Q: What does r2SCAN+U give for tetragonal ZnMn₃Al₈O₁₆ in P4̄m2?
A: The crystallographic density Dx is 4.26 g cm⁻³ and the energy relative to competing phases is 2 meV atom⁻¹.